Calculated properties

Calculations on an In3AsS3(010) slab (space group Cm) (4.0 Å thick layer) with HSE06 hybrid DFT (remark: doubtful) yield an electron affinity χ of 4.06 eV.

With BEEF-vdW, we obtain for a RaAs2O6(10-11) slab (space group P-31m) (10.4 Å thick layer) an electron affinity χ of 3.75 eV.

With HSE03+SOC, we obtain for a GaAl3PSb3(11-20) slab (space group R3m) (8.5 Å thick layer) (remark: doubtful: this k-mesh is coarse for a metal) an electron affinity χ of 3.98 eV.

With r2SCAN+D3(BJ)-ATM, we obtain for the (100) surface of BaAgBiS3 (space group P21/m) (8.2 Å film) an electron affinity χ of 4.65 eV.

With optB88-vdW, we obtain for a Ge6SiC(010) slab (space group Cm) (7.5 Å thick layer) an electron affinity χ of 4.27 eV.

With DFT-LDA, we obtain for a Pb2CdSTe2(11-20) slab (space group P-3m1) (6.5 Å thick layer) an electron affinity χ of 4.35 eV.

With r2SCAN+rVV10, we obtain for a Fr2NiCl6(110) slab (space group Fm-3m) (7.3 Å thick layer) an electron affinity χ of 5.85 eV.

With HSE06 hybrid DFT, we obtain for a Cs2PtH4(100) slab (space group P42/mnm) (9.1 Å thick layer) an electron affinity χ of 0.98 eV.

Calculations on the (010) surface of ScSbTe (space group Pnma) (8.1 Å film) with HSE06 hybrid DFT (remark: doubtful) yield an electron affinity χ of 4.61 eV.

With HSE06 hybrid DFT, we obtain for a Mg2CdZnTe4(11-20) slab (space group R3m) (11.2 Å thick layer) an electron affinity χ of 3.29 eV.

Calculations on a CsRbCd2P2(11-20) slab (space group P-3m1) (11.0 Å thick layer) with HISS yield an electron affinity χ of 2.41 eV.

With HISS, we obtain for a sheet of Hf2TiS6 an electron affinity χ of 5.22 eV.

Calculations on a film, in (10-10) orientation, of CaAuSb (thickness ≈ 8 Å, Ag substituted for the outermost Au) with N12-SX yield an electron affinity χ of 3.56 eV.

Calculations on a nanosheet of Hf3S2SeTe3 (space group Cm) (N = 2 layers) with HSE06+D3(BJ) (remark: doubtful) yield an electron affinity χ of 4.73 eV.

Calculations on an Ag2CdGeS4(100) slab (space group I-42m) (13.9 Å thick layer) with r2SCAN+rVV10 yield an electron affinity χ of 5.29 eV.

With r2SCAN meta-GGA, we obtain for a GaAlNAs(100) slab (space group Pmn21) (6.9 Å thick layer) an electron affinity χ of 3.65 eV.

With SCAN, we obtain for a RaAg2SnS4(010) slab (space group I222) (14.5 Å thick layer) an electron affinity χ of 4.18 eV.

With HSEsol, we obtain for a neutral Se vacancy (next to 1 In and 2 Sb) in a sheet of InSbSe3 (periodic cell with 20 atoms) an electron affinity χ of 4.70 eV.

Calculations on a nanosheet of ordered In0.5Ga0.5S (space group P63mc) (N = 3 layers) with rev-vdW-DF2 (remark: doubtful) yield an electron affinity χ of 5.48 eV.

Calculations on a BPSe4(100) slab (space group I-4) (11.2 Å thick layer) with r2SCAN meta-GGA yield an electron affinity χ of 4.03 eV.

Calculations on a nanosheet of Zr3SSe5 (space group P31m) (N = 2 layers) with r2SCAN+D3(BJ) yield an electron affinity χ of 5.22 eV.

With HSE12s, we obtain for a sheet of Sb2S3 (space group P-1) (1 layer) an electron affinity χ of 3.03 eV.

With HISS, we obtain for a film, in (010) orientation, of MgCdHgS3 (~8 Å slab cut parallel to {100} of the tetragonal parent structure, with Te occupying the outermost S sites) an electron affinity χ of 3.64 eV.

Calculations on a Li2InSbSe4(100) slab (space group I-4m2) (11.1 Å thick layer) with DFT-LDA yield an electron affinity χ of 4.86 eV.

Calculations on a CsMoO3(110) slab (space group P21/m) (8.0 Å thick layer) with r2SCAN meta-GGA yield an electron affinity χ of 2.14 eV.

With DFT (PBEsol), we obtain for a neutral S vacancy (site 4 of 4) in a sheet of scandium thiophosphate (periodic cell with 36 atoms) (remark: doubtful) an electron affinity χ of 4.62 eV.

With HSE06 hybrid DFT, we obtain for the (11-20) surface of CdAlSbS (space group R3m) (6.4 Å film) an electron affinity χ of 3.95 eV.

With DFT (PBEsol), we obtain for a film, in (11-20) orientation, of MgLa2HfO6 (thickness ≈ 11 Å, S substituted for the outermost O) an electron affinity χ of 3.93 eV.

Calculations on a wurtzite manganese telluride(11-20) slab (4.4 Å thick layer) with DFT-LDA (remark: not the ground state) yield an electron affinity χ of 4.54 eV.

Calculations on a nanosheet of In3GaSe3S (space group Pm) (1 monolayer) with rVV10 (remark: doubtful) yield an electron affinity χ of 4.70 eV.

With HSE06 hybrid DFT, we obtain for a Cu2AlBSe4(100) slab (space group I-4) (13.4 Å thick layer) an electron affinity χ of 4.80 eV.

Calculations on an InAl2As3(010) slab (space group Cc) (12.3 Å thick layer) with AM05 yield an electron affinity χ of 3.88 eV.